the RPA on parting layers (on PBEsol's orbitals, with r2SCAN+D4's spacing and relaxation) run on triclinic ErPSe₄ (P-1) finished: exfoliation energy in the random phase approximation = 13.1 meV Å⁻²